Simulation summary

Crystal  Symmetry  Case  Functional  Substitution energy E_sub [eV]
Al₄RhRu₃  P4/mmm  Sn-on-Al substitution (next to 4 Rh and 4 Ru), 1 in every 16 substituted  r²SCAN  1.55